{"formula": "Sc12MgCo5", "sg": "Immm", "xc": "r²SCAN, with independent particles", "film's extinction coefficient k at 193 nm": 1.72, "film's refractive index n at 193 nm": 1.15, "thickness for an optical density of 3 at 193 nm [nm]": 65}
{"formula": "Cu₂MgGeTe₄", "sg": "#121", "xc": "r²SCAN+rVV10 with the gap of HSE06, with independent particles", "film's extinction coefficient k at 193 nm": 2.16, "film's refractive index n at 193 nm": 2.21}
{"formula": "Ba2Hg3Tl3", "sg": "R3m", "xc": "r²SCAN, with independent particles", "film's extinction coefficient k at 193 nm": 1.05, "film's refractive index n at 193 nm": 0.81, "thickness for an optical density of 3 at 193 nm [nm]": 107}
{"formula": "BaSrAuN", "sg": "#63", "xc": "r²SCAN with the gap of HSE06, with independent particles", "film's extinction coefficient k at 193 nm": 0.99, "film's refractive index n at 193 nm": 1.44}
{"formula": "Y3Sb2Te", "sg": "Immm", "xc": "r²SCAN+rVV10, with independent particles", "film's extinction coefficient k at 193 nm": 1.97, "film's refractive index n at 193 nm": 1.72}
{"formula": "Sc3IrO6", "sg": "R-3", "xc": "r²SCAN with the gap of HSE06, with independent particles", "film's extinction coefficient k at 193 nm": 0.17, "film's refractive index n at 193 nm": 2.59}
{"formula": "rocksalt LaO", "sg": "#225", "xc": "r²SCAN+rVV10, with independent particles", "film's extinction coefficient k at 193 nm": 0.42, "film's refractive index n at 193 nm": 2.34}
{"formula": "V₃Mn₄Al", "sg": "#229", "xc": "r²SCAN+rVV10, with independent particles", "film's extinction coefficient k at 193 nm": 1.99, "film's refractive index n at 193 nm": 1.10}